Calculated properties

Q: What does r²SCAN give for Li2ZnMo2N4 (R3m)?
A: The density is 6.30 g cm⁻³ and the cohesive energy (E_coh) is 4.50 eV per atom.

Task: estimate the r2SCAN+rVV10 result for Sr2HgO2I2 (C2/m).
Answer: density 6.09 g cm⁻³, energy above the lowest-energy combination of other phases -82 meV/atom and cohesive energy (E_coh) 3.90 eV per atom

Task: estimate the r2SCAN+rVV10 result for CaCl2 (P42/mnm).
Answer: density 2.19 g cm⁻³, energy above the lowest-energy combination of other phases 13 meV/atom and cohesive energy (E_coh) 4.41 eV per atom
When CaCl2 (Pnnm) is measured, the density is 2.15 g/cm³ (given as specific gravity) and the cohesive energy is 1217.4 kJ/mol, or 4.2058 eV per atom (298 K, standard enthalpy of atomisation).

Task: estimate the r2SCAN+rVV10 result for Y2PI2 (R-3m).
Answer: density 5.04 g cm⁻³, energy above the lowest-energy combination of other phases -98 meV/atom, cohesive energy (E_coh) 4.80 eV per atom and density of states at the Fermi level 0.28 per eV per atom

Q: What does r²SCAN give for SrCa3Pd (Aem2)?
A: The density is 2.86 g cm⁻³, the energy above the lowest-energy combination of other phases is 94 meV/atom, the cohesive energy (E_coh) is 2.67 eV per atom and the density of states at the Fermi level is 0.53 per eV per atom.

Q: What does GGA-PBEsol give for K3LuSi2O6(OH)2 (P-1)?
A: The density is 3.82 g cm⁻³.

Task: estimate the r2SCAN+rVV10 result for Sr2InI4Br (I4/mcm).
Answer: density 4.96 g cm⁻³, energy above the lowest-energy combination of other phases 46 meV/atom and cohesive energy (E_coh) 3.37 eV per atom

Q: What does r²SCAN give for BiPt2Te3 (P3m1)?
A: The density is 10.44 g cm⁻³, the energy above the lowest-energy combination of other phases is -2 meV/atom, the cohesive energy (E_coh) is 3.81 eV per atom and the density of states at the Fermi level is 0.27 per eV per atom.

Task: estimate the r²SCAN result for Li7BiO6 (R3m).
Answer: density 3.95 g cm⁻³, energy above the lowest-energy combination of other phases 19 meV/atom and cohesive energy (E_coh) 3.98 eV per atom

Task: estimate the r²SCAN result for YZr3N4 (Pm-3m).
Answer: density 6.90 g cm⁻³, cohesive energy (E_coh) 6.96 eV per atom and density of states at the Fermi level 0.28 per eV per atom

Task: estimate the r²SCAN result for YFe2H (C2/m).
Answer: density 6.29 g cm⁻³, energy above the lowest-energy combination of other phases 220 meV/atom, cohesive energy (E_coh) 4.04 eV per atom and density of states at the Fermi level 0.30 per eV per atom

Task: estimate the r²SCAN result for NaLi2Sb (I-4m2).
Answer: density 3.27 g cm⁻³, energy above the lowest-energy combination of other phases 33 meV/atom and cohesive energy (E_coh) 2.36 eV per atom

Task: estimate the r2SCAN+D4 result for RhTe6I3 (R-3c).
Answer: density 5.94 g cm⁻³ and energy above the lowest-energy combination of other phases -37 meV/atom

Task: estimate the r2SCAN+rVV10 result for CsAlTe2 (C2/c).
Answer: density 4.31 g cm⁻³, energy above the lowest-energy combination of other phases -94 meV/atom and cohesive energy (E_coh) 3.38 eV per atom

Q: What does GGA-PBEsol give for Rb2NbO3F (Cm)?
A: The density is 4.79 g cm⁻³.

Task: estimate the GGA-PBEsol result for CuBr (Fm-3m).
Answer: density 6.53 g cm⁻³ and density of states at the Fermi level 0.04 per eV per atom
In experiments on CuBr (F-43m), the density is 5.05 g/cm³.